Computed values

r2SCAN run on Ca5Zn2Sb (Fmmm), neutral Zn vacancy (site 1 of 2), 32-atom cell, from the pure elements finished: E_f = 0.8 eV
PET-OMat-S (machine-learned potential) run on ordered Sn0.5Ge0.25Si0.25 (P-6m2), neutral V_Sn defect (next to 3 Ge and 1 Sn), supercell size: 32 atoms, reference: pure elements finished: E_f = 2.1 eV
r2SCAN run on PdPtZrMg (F-43m), neutral Pd_Zr defect, supercell size: 32 atoms, reference: pure elements finished: E_f = 1.3 eV
PBEsol run on GaCuHf4 (P4/mcc), neutral V_Hf defect, supercell size: 24 atoms, reference: pure elements finished: E_f = 2.9 eV
SevenNet-l3i5 (machine-learned potential) run on CrAsSe (Pca21), neutral Cr vacancy, 24-atom cell, from the pure elements finished: E_f = 1.8 eV
PET-MAD-S 1.6 (machine-learned potential) run on PdZr2Si2 (P4/mbm), neutral Si_i defect, supercell size: 40 atoms, reference: pure elements finished: E_f = 1.5 eV
SCAN run on BiTaO4 (bismuth tantalate) (Pnc2), neutral V_O defect (3-fold site), supercell size: 24 atoms, reference: pure elements (remark: doubtful: it includes the strain energy of another functional's geometry) finished: E_f = 4.7 eV
LDA run on Ga2ScY2 (P4/mbm), neutral V_Sc defect, supercell size: 30 atoms, reference: pure elements (remark: doubtful: it includes the strain energy of another functional's geometry) finished: E_f = 2.2 eV
PBEsol run on Zn4AgCa2Ge3 (P-4m2), neutral V_Ge defect (5-fold site), supercell size: 30 atoms, reference: pure elements finished: E_f = 1.4 eV
LDA run on Sb6S2Te7 (P-1), neutral V_Te defect (site 2 of 4), supercell size: 30 atoms, reference: pure elements finished: E_f = 1.5 eV
r2SCAN run on Al2Ti5N3 (R-3m), neutral Ti_i defect, supercell size: 40 atoms, reference: pure elements finished: E_f = 4.5 eV
r²SCAN+rVV10 run on SnTiSSe3 (P3m1), neutral V_Sn defect (next to 3 S and 3 Se), supercell size: 36 atoms, reference: pure elements (remark: doubtful: it includes the strain energy of another functional's geometry) finished: E_f = 2.3 eV
LDA run on Zn2Co2Cr (I4/mmm), neutral V_Zn defect, supercell size: 25 atoms, reference: pure elements (remark: doubtful: it includes the strain energy of another functional's geometry) finished: E_f = 1.6 eV
r2SCAN run on Nb6PdGa (Pm-3), neutral Nb-on-Ga antisite, 32-atom cell, from the pure elements finished: E_f = 0.5 eV
r²SCAN+D4 run on Zn5CdO6 (C222), neutral V_Zn defect (site 2 of 3), supercell size: 24 atoms, reference: pure elements (remark: doubtful: it includes the strain energy of another functional's geometry) finished: E_f = 6.0 eV
HSE06 run on Ga4V2Mg (I4/mmm), neutral v_Mg defect, supercell size: 28 atoms, reference: pure elements (remark: doubtful: it includes the strain energy of another functional's geometry) finished: E_f = 0.1 eV